First-principles data

compound; symmetry; theory; remark; ΔE_mix vs. C2 Li2PbSnS2Se2 and C2 Ag2PbSnS2Se2 [meV/atom]
LiAgPbSnS2Se2; P1; HSE06; doubtful: it includes the strain energy of another functional's geometry; 2.109